First-principles data

r²SCAN predicts that Sc6Se2S3 (space group C2/m) has a separation of the closest pair of atoms of 2.540 Å. r2SCAN+D3(BJ)+SOC predicts that the (11-20) facet of LiLuSTe (space group P3m1) (6.1 Å slab) has a γ_surf of 0.82 J m⁻². PBEsol gives a film, in (100) orientation, of GeTe (germanium monotelluride) (≈12 Å thick, Ge → Pb substitution at the outermost Ge sites) an ionization potential of 4.17 eV. DD-r2SCANH predicts that substitutional Cl on the Se site in RbAg3Se2 (space group P-3m1) (sublattice concentration 1/12) (remark: doubtful) has a calculated maximum bandgap in the neighbourhood of the Fermi energy of 1.566 eV. HSE06 gives Ti2TaAl9 (space group C2/m) a DOS within ~0.4 eV of EF of 0.269 states/eV per atom. rVV10 gives the neutral Hg vacancy in HgP2 (space group P-3m1) (27 atoms/cell) an average displacement of first-nearest-neighbor atoms away from the defect site of -0.038 Å and a largest host-atom relaxation distance of 0.089 Å. rSCAN predicts that potarite (PdHg) (space group P4/mmm) has a DOS within ~0.4 eV of EF of 0.280 states/eV per atom. r²SCAN gives substitutional Si on the Ge site in VCo6Ge (space group P4/mmm) (sublattice concentration 1/4) (remark: doubtful) an a of 3.537 Å, a unit cell dimension c of 7.219 Å, an average distance from the impurity site to the 12 nearest atoms of 2.505 Å and a lattice volume change on a per-atom basis of -0.885 %. r2SCAN+D3(BJ) gives neutral antisite Cu on the Sb sublattice in Cs4RbCuSb2 (space group R-3m) (32 atoms/cell) a total magnetic moment per cell of 2 Bohr magnetons and a largest local spin magnetic moment μ_spin of 0.069 Bohr magnetons. r²SCAN predicts that the (010) facet of ordered Hg0.25Zn0.75Te (space group Cm) (8.7 Å slab) has a γ_surf of 0.25 J m⁻². HSE06 predicts that the (10-10) facet of AuCrTe2 (space group R-3m) (3.4 Å slab) has a DOS within ~0.2 eV of EF of 0.333 states/eV per atom, a spin polarization around the Fermi energy of 61.34 % and a largest local spin magnetic moment μ_spin of 3.678 Bohr magnetons. LDA+SOC gives the (100) surface of Mn5Co (space group Cmmm) (3.5 Å film) a DOS within ~0.2 eV of EF of 1.762 states/eV per atom, a largest local spin magnetic moment μ_spin of 3.598 Bohr magnetons and a maximum on-site orbital magnetic moment (absolute value) of 0.015 Bohr magnetons.